| compound | symmetry | method | density of states within about 0.2 eV of the Fermi level [states/eV per atom] | spin polarisation near the Fermi level [%] | largest spin moment on one atom [μB] |
|---|---|---|---|---|---|
| Ag1 Ni1 Pt4 | P4/mmm, No. 123 | HSE06 | 0.430 | -24.69 | 1.292 |